## wurtzite zinc oxide, complex of a vacancy on the O sublattice and a N atom occupying an O lattice site, charge 0, spin 1/2, about Cs symmetry, nucleus: O with 4 Zn at 1.94 to 1.99 Å, 1.94 Å from the atom with the most spin, mean of 2 alike, the lower in isotropic coupling's size of 2 such
r2SCAN on HSE06 geometries results
remark: this charge is never the stable one
quadrupole coupling eQVzz/h of ¹⁷O: -0.89 MHz
net spin on the atom (in its Voronoi cell): 0.022 electrons

## In-Ga-Zn oxide (amorphous, 2:1:2 metal atomic ratio), Zn atom (bonded to 4 O; 3.90 Å from the defect) at interstitial H (charge -1; as H on metal; nearest metals Zn at 1.8 Å, In at 1.8 Å, Zn at 3.0 Å, Ga at 3.0 Å and In at 3.0 Å)
LAK on r2SCAN geometries results
remark: such values missed their lab check; a learned potential made the glass; usually not the lowest form at this charge; includes a lasting rearrangement of the glass; the sign means little, as η is near 1
quadrupole coupling C_Q of ⁶⁷Zn: -16.9 MHz